Simulation summary

r2SCAN predicts that CdHg₂ZnTe₄ (space group R3m) has a D(E) averaged from about 0.2 eV below to about 0.2 eV above EF of 0.470 states/eV per atom.
LDA predicts that hexagonal close-packed titanium (applied [0001]–[112̄0] shear of +4.5%) (remark: doubtful: the average over energy may be far from the value at the Fermi level itself, and can even change the other way) has a D(E) averaged from about 0.2 eV below to about 0.2 eV above EF of 1.229 states/eV per atom.